First-principles data

- Pm-3m Mg3NF3(100) on F-43m ZnTe(110): r²SCAN+rVV10 with HSE06 band edges valence-band offset (Mg3NF3 minus ZnTe) -2.21 eV, conduction-band offset (Mg3NF3 minus ZnTe) 1.24 eV
- TcP3(100)/rhombohedral LaAlO3(0001): r²SCAN+rVV10 with HSE06 band edges valence-band offset (TcP3 minus LaAlO3) 3.06 eV, conduction-band offset (TcP3 minus LaAlO3) -1.23 eV
- PbSe(110)/trigonal SiO2(01-11): r²SCAN+rVV10 with HSE06 band edges valence-band offset (PbSe minus SiO2) 3.65 eV
- AlAs(110)/CdSiAs2(110), lattice match 3: r²SCAN+rVV10 (remark: this method missed its lab check) valence-band offset (AlAs minus CdSiAs2) -0.30 eV, conduction-band offset (AlAs minus CdSiAs2) 0.26 eV
- CsH(100)/IrF3(10-11): r²SCAN+rVV10 with HSE06 band edges valence-band offset (CsH minus IrF3) 1.01 eV, conduction-band offset (CsH minus IrF3) 1.00 eV
- V2MoO8(010)/CsPbCl3(110): r²SCAN+rVV10 with HSE06 band edges valence-band offset (V2MoO8 minus CsPbCl3) -2.88 eV
- ZnTe(110)/InGaAs2(112) [zincblende (110)], lattice match 2: hybrid DFT (HSE06) (remark: not checked against measurements) valence-band offset (ZnTe minus InGaAs2) -0.19 eV, conduction-band offset (ZnTe minus InGaAs2) 1.27 eV
- CuBr(100)/Ga2AsP(001) [zincblende (100)], lattice match 4: r²SCAN+rVV10 (remark: not checked against measurements) valence-band offset (CuBr minus Ga2AsP) 0.79 eV, conduction-band offset (CuBr minus Ga2AsP) 0.27 eV
- TiO2(112) [I41/amd]/Si(100): r²SCAN+rVV10 with HSE06 band edges valence-band offset (TiO2 minus Si) -3.38 eV, conduction-band offset (TiO2 minus Si) -0.90 eV; vs experimental value: the interface of Si with TiO2 (amorphous): conduction band offset 0.1 eV (TiO2's edge is the higher, film); the interface of Si with TiO2 (anatase): valence band offset 1 eV (Si's edge is the higher, film, amorphous interfacial layer present, temperature-dependent leakage current)
- PdS(101)/BP(110): r²SCAN+rVV10 with HSE06 band edges valence-band offset (PdS minus BP) -0.10 eV, conduction-band offset (PdS minus BP) -1.17 eV
- P42/mmc PtS(101) on F-43m AlAs(100): r²SCAN+rVV10 with HSE06 band edges valence-band offset (PtS minus AlAs) 0.33 eV, conduction-band offset (PtS minus AlAs) -0.09 eV
- Ba2ZnBi2(110)/Nd2O2S(0001): r²SCAN+rVV10 with HSE06 band edges (remark: 4f levels left out) valence-band offset (Ba2ZnBi2 minus Nd2O2S) 3.25 eV, conduction-band offset (Ba2ZnBi2 minus Nd2O2S) -0.61 eV
- SrN2O6(100)/Gd3NbO7(010): r²SCAN+rVV10 with HSE06 band edges (remark: 4f levels left out) valence-band offset (SrN2O6 minus Gd3NbO7) -2.76 eV, conduction-band offset (SrN2O6 minus Gd3NbO7) -1.24 eV
- LuVO4(100)/Ag3PS4(100): r²SCAN+rVV10 with HSE06 band edges valence-band offset (LuVO4 minus Ag3PS4) -2.44 eV, conduction-band offset (LuVO4 minus Ag3PS4) -0.31 eV
- Ba3Nb2O8(0001)/CaCO3(0001): r²SCAN+rVV10 with HSE06 band edges valence-band offset (Ba3Nb2O8 minus CaCO3) -0.27 eV, conduction-band offset (Ba3Nb2O8 minus CaCO3) -1.21 eV
- LiTaO3(11-20)/cubic LaAlO3(110): r²SCAN+rVV10 with HSE06 band edges valence-band offset (LiTaO3 minus LaAlO3) -0.47 eV, conduction-band offset (LiTaO3 minus LaAlO3) -0.09 eV